{"formula": "bare Al(111)", "case": "Si atom (in Cl3Si; bonded to 3 Cl, and to Al of the surface) of the adsorbed product of the step SiCl4 → SiCl3* + Cl*, coverage 0.91 per nm²", "xc": "r2SCAN+rVV10", "remark": "the product may have lower forms", "minimum bond distance r_min(Si–Cl) [Å]": 2.07, "length of the longest silicon–chlorine bond [Å]": 2.08, "d(Si–Al_surf) [Å]": 2.47, "height above the topmost non-hydrogen atom of the adsorbate-free surface [Å]": 2.6}